DFT results

| Formula | Symmetry | Theory | Mean density of states in a window of roughly ±0.2 eV centred on EF [states/eV per atom] | Near-EF spin polarization [%] | Maximum local spin moment [Bohr magnetons] |
|---|---|---|---|---|---|
| Hf2FeN | P63/mmc, #194 | r2SCAN meta-GGA | 0.371 | 25.13 | 2.067 |